r2SCAN meta-GGA run on Ba2P2O7 (Pnma) finished: E_form = -3.02 eV atom⁻¹
HSE06 hybrid DFT run on CrYbO3 orthochromite finished: E_form = -2.90 eV atom⁻¹
r2SCAN meta-GGA run on Ni3Mo2Si Laves phase finished: E_form = -0.34 eV atom⁻¹
r2SCAN+U run on NaZr2VF11 (sodium zirconium vanadium fluoride) (C2/m) finished: E_form = -3.74 eV atom⁻¹